Computed values

Within r2SCAN meta-GGA, orthorhombic TiTa6Rh (Amm2, No. 38) is found to have a width of the hyperbolic region of 0.00 eV and an interband ε2 averaged over 800–2500 nm of 43.